Calculated properties

Y in place of Al at the 180° domain wall on (21-30) in wurtzite AlN, an IDB* with a kink every 2½ cells, whose step moves those kinks, charge 0, one defect per 123 Å² of wall
functional: r2SCAN+rVV10
remark: not checked against measurements
barrier to the wall stepping through the defect in the more favorable direction: 1.187 eV
harder-direction activation barrier for a domain-wall step across the defect: 1.215 eV
overall barrier to wall passage through the defect, lower-barrier direction: 1.631 eV
overall migration barrier of the domain wall past the defect in the harder direction: 1.684 eV
clean-wall barrier for an equal wall area: 1.518 eV

N(O) substitutional point defect at the 180° domain wall with (010) wall plane in FE orthorhombic Pca2_1 Hf$_{0.5}$Zr$_{0.5}$O$_{2}$, with the tetragonal pattern kept and the polar layers in register, cations ordered in planes that alternate along c, at -2% biaxial strain across the polar axis, charge -1, defect at (0.25, 0.75, 0.25) of the non-polar parent's cell, 3-fold O site, one defect per 53 Å² of wall, wall moving with oxygen staying in its cation tetrahedron
functional: HSE06 on r2SCAN+rVV10 geometries
remark: not checked against measurements; the periodic cell distorts the wall's potential step; a lower state, in which the wall leaves or distant rows reverse, isn't counted; corrected for a drift in the clean cell's energy; no true barrier, as the top lies below an end in this method; uncorrected for its images' field, which can attract the wall
barrier to the wall stepping through the defect in the more favorable direction: -0.005 eV
harder-direction activation barrier for a domain-wall step across the defect: 0.373 eV

Si on the Al site at the 180° domain boundary on the (21$\bar{3}$0) plane in wurtzite AlN, IDB*, kink density 1 per 2.5 cells, wall displacement via kink migration, charge +1, wall coverage one defect per 82 Å²
functional: LDA on r2SCAN+rVV10 geometries
remark: not checked against measurements; uncorrected for its images' field, which can attract the wall
barrier to the wall stepping through the defect in the more favorable direction: 1.520 eV
harder-direction activation barrier for a domain-wall step across the defect: 1.521 eV
overall barrier to wall passage through the defect, lower-barrier direction: 1.526 eV
overall migration barrier of the domain wall past the defect in the harder direction: 1.590 eV

Nd on the Al site at the 180° domain boundary on the (11$\bar{2}$0) plane in wurtzite AlN, armchair inversion domain boundary, defect charge state 0, one defect per 107 Å² of wall area, wall kept planar as it moves
functional: LDA on r2SCAN+rVV10 geometries
remark: not checked against measurements
barrier to the wall stepping through the defect in the more favorable direction: 1.761 eV
harder-direction activation barrier for a domain-wall step across the defect: 1.761 eV
overall barrier to wall passage through the defect, lower-barrier direction: 2.103 eV
overall migration barrier of the domain wall past the defect in the harder direction: 2.104 eV
clean-wall barrier for an equal wall area: 1.946 eV